Simulation summary

Rb2Nb6VCl18 (#148) by r2SCAN+U → root-mean-square displacement of chlorine along the c axis at 298 K 0.114 angstrom, rms displacement of Cl perpendicular to c at 298 K 0.113 angstrom
TlGdS2 (R-3m) by r2SCAN+rVV10 → root-mean-square displacement of thallium along the c axis at 298 K 0.161 angstrom, rms displacement of Tl perpendicular to c at 298 K 0.148 angstrom, root-mean-square displacement of gadolinium along the c axis at 298 K 0.110 angstrom, rms displacement of Gd perpendicular to c at 298 K 0.080 angstrom, root-mean-square displacement of sulfur along the c axis at 298 K 0.104 angstrom, rms displacement of S perpendicular to c at 298 K 0.095 angstrom